DFT results

[r2SCAN+rVV10//rev-vdW-DF2] N2H4* → NH2NH* + H* on Mo(110) already carrying 1.1 × 10¹⁴ C6H6/cm², slab cell with a surface area of 1.75 nm² (remark: the same calculation in rev-vdW-DF2 missed its lab check on clean surfaces' barriers): activation barrier from the adsorbed reactant = 0.45 eV, reverse activation barrier from the separately adsorbed products = 1.95 eV